Computed values

Q: What does r2SCAN ΔSCF on r2SCAN+rVV10 geometries give for an I atom (in I2Sb; bonded to Sb; one of 2 alike) of the adsorbed product of the step O-H* + SbI3 → O-SbI2* + HI on OH-terminated α-cristobalite SiO2(101) bearing 4.9 single Si–OH groups per square nanometer (areal coverage of 0.61 per square nanometer) (remark: not checked against measurements; the product may have lower forms)?
A: The I 3d5/2 binding-energy shift excluding final-state relaxation, relative to I bound to Sb in gaseous SbI3 is -0.25 eV.